Simulation summary

Ti3MoSi8 [#21], neutral V_Ti center (site 2 of 2), 36-atom cell, from the pure elements by GGA-PBEsol → ΔEf 3.9 eV
SrCu2Ge2 [I4/mmm] by GGA-PBE (remark: doubtful: it includes the strain energy of another functional's geometry) → formation energy -0.4 eV per atom